DFT results

- calcium cobalt platinum silicide Ca₂CoPt₃Si₄ in P4̄m2, neutral Ca self-interstitial, 30-atom host supercell, chemical potentials taken from the elemental phases: HSE06 (remark: doubtful: it includes the strain energy of another functional's geometry) ΔEf 3.23 eV
- SbBO3 in P-1, sheet, 2 layers: rVV10 energy of cleavage 0.50 J/m2
- MnO₄Sb in P2/c: optB86b-vdW+U+SOC magnetic moment 0.66 μB per atom
- LiVSe2 in R3m: PBEsol electron effective mass 0.91 mₑ
- V₇Ni₆ intermetallic in R3̄m, substitutional Fe impurity at the vanadium site (6-fold site), 1 out of 28: r2SCAN+rVV10 substitutional energy 0.75 eV
- Ba₃Cu₂Fe₂O₅Se₂ in Fmmm, substitutional Mg impurity at the Cu site, 1 out of 4: r2SCAN+rVV10 (remark: not the ground state) substitutional energy -1.63 eV
- In2Sb2Se3Te3 in P1: HSE06+D3(BJ) computed band gap 0.00 eV
- magnesium vanadium oxide MgV₂O₄ in P3m1, substitutional Sn impurity at the vanadium site (site 6 of 6), 1 out of 12: vdW-DF-cx DOS near EF (about ±0.4 eV) 0.550 states/eV per atom, spin polarization P close to the Fermi level 84.23 %, total magnetic moment per cell 20.8 μB, largest atomic spin magnetic moment 1.766 μB
- RhCo₂ intermetallic in P4/nmm, (100) facet, 5.2 Å thick layer: HSE06 (remark: doubtful) WF 4.28 eV
- NaCl-type AmAs: PBEsol C44 25.37 GPa, largest atomic spin magnetic moment 5.850 μB, polycrystalline Poisson's ratio ν (Hill average) 0.252, aggregate compressional wave velocity VP 3.513 km s⁻¹, isotropic aggregate VS 2.024 km s⁻¹, θD from the mean sound velocity 230.2 K
- Zr2Pd9Al in P4/mmm, Hf substituting for Zr, 1 in 4: r2SCAN lattice parameter a 3.966 angstrom, unit-cell parameter c 11.80 angstrom, mean distance between the dopant and its 12 nearest neighbours 2.808 angstrom, relative change in mean atomic volume -0.209 %
- Pd₂Ni intermetallic in Immm, (001) facet, 12.2 Å thick layer: PBEsol+DMFT computed band gap 0.00 eV